{"compound": "trigonal SrGe2S3", "space_group": "P-3m1", "method": "r2SCAN", "mh* (harmonic average over directions) [m_e]": 0.263}
{"compound": "ruthenium", "measured": "Debye temperature 600 K (hexagonal)", "method": "r2SCAN", "Debye temperature (elastic) [K]": 565.4}